| Formula | Symmetry | System | Functional | Result |
|---|---|---|---|---|
| Sn4BiSbTe2 | #10 | Sn-119 Mossbauer data | r²SCAN+rVV10 | ⟨δ⟩ relative to CaSnO3 or SnO2 2.91 mm/s |
| Ti5Si2As | #140 | - | r2SCAN | Vzz(Si) 2.45 ×10²¹ V/m²; silicon electric field gradient (EFG) asymmetry parameter 0.56; Vzz(As) 4.42 ×10²¹ V/m²; arsenic electric field gradient (EFG) asymmetry parameter 0.00; modulus of the arsenic nuclear quadrupole coupling e²Qq/h 33.2 MHz; highest ν_NQR(As) 16.6 MHz |
| C11H23FeN2SSi2 | P-1 | - | HSE06 | calculated band gap 3.2 eV |
| TiNbAl6 | #123 | - | r2SCAN | spectral position of the reflectivity minimum 410 nm; reflectivity at the bottom of the spectral dip 52 % |
| C7H6BNO2 | #43 | - | HSE06 | calculated lowest direct bandgap 4.52 eV; calculated band gap in the presence of spin-orbit coupling 4.50 eV |
| Na4Ge2Te5 | #2 | - | r²SCAN+rVV10 | dE_g/dP -64.7 meV/GPa; calculated band-gap deformation potential dE_g/d ln V 1.29 eV; calculated slope of the minimum direct gap vs. ln(V/V0) 1.03 eV; bulk modulus under hydrostatic loading 20.0 GPa |
| Pd7AgGe2 | I4/mmm | - | r2SCAN | calculated band gap 0.0 eV |
| ZrRh2Si2 | #11 | - | r2SCAN | bulk modulus 200 GPa |